Calculations on a Si DB backed by three Si atoms near the Si(001)/SiO₂ interface, interface model 3 (0.8 Å into the Si from interface 2, total charge 0, reaction: Si• + HCl → Si-Cl + H) with r²SCAN + harmonic transition-state theory (remark: one path at one site in one model; the released atom ends up bonded, not free; may include a change elsewhere in the stack; only H's modes are counted; no tunnelling; not checked against measurements) yield a hydrogen-to-deuterium isotope effect on the backward reaction rate at 125 °C of 1.7 and a hydrogen-to-deuterium isotope effect on the backward reaction rate at 400 °C of 1.5.

With r²SCAN + harmonic transition-state theory, we obtain for a •Ge≡Si3 dangling-bond center close to the SiO₂/relaxed Si₀.₇₅Ge₀.₂₅(001) interface (0.5 Å into the Si0.75Ge0.25 from interface 2, total charge 0, reaction: Ge• + NH3 → Ge-NH2 + H) (remark: one path at one site in one model; the bonds that change differ from those named; the released atom ends up bonded, not free; the products have a lower arrangement; only H's modes are counted; no tunnelling; not checked against measurements) a hydrogen-to-deuterium isotope effect on the backward reaction rate at 125 °C of 2.0 and a hydrogen-to-deuterium isotope effect on the backward reaction rate at 400 °C of 1.7.

Calculations on a threefold-coordinated Ge with two Si and one Ge neighbours and an unpaired dangling bond, near SiO₂ on relaxed Si₀.₂₅Ge₀.₇₅(001) (0.9 Å into the Si0.25Ge0.75 from interface 1, total charge 0, reaction: Ge-H + H′2 → Ge-H′ + HH′) with r²SCAN + harmonic transition-state theory (remark: one path at one site in one model; the products have a lower arrangement; only H's modes are counted; no tunnelling; the same calculation in HSE06 missed its lab check) yield a hydrogen-to-deuterium isotope effect on the backward reaction rate at 125 °C of 3.9 and a hydrogen-to-deuterium isotope effect on the backward reaction rate at 400 °C of 2.7.

Calculations on trivalent Ge center back-bonded to two Ge atoms and one O atom near the Ge(001)/SiO₂ interface (0.6 Å into the Ge from interface 1, total charge 0, reaction: Ge• + NH3 → Ge-NH2 + H) with r²SCAN + harmonic transition-state theory (remark: one path at one site in one model; the bonds that change differ from those named; the released atom ends up bonded, not free; only H's modes are counted; no tunnelling; not checked against measurements) yield a hydrogen-to-deuterium isotope effect on the backward reaction rate at 125 °C of 2.5 and a hydrogen-to-deuterium isotope effect on the backward reaction rate at 400 °C of 1.8.

Calculations on a threefold-coordinated Ga atom with one dangling bond and three As neighbours, near the interface between HfO₂ and GaAs(110) (1.0 Å into the GaAs from interface 1, the upper (110) face of GaAs against HfO2, total charge +1, reaction: Ga-H → bare Ga + H in a nearby bond) with r²SCAN + harmonic transition-state theory (remark: one path at one site in one model; the bonds that change differ from those named; only H's modes are counted, with one too many at the saddle; no tunnelling; not checked against measurements) yield a hydrogen-to-deuterium isotope effect on the backward reaction rate at 125 °C of 1.1 and a hydrogen-to-deuterium isotope effect on the backward reaction rate at 400 °C of 1.0.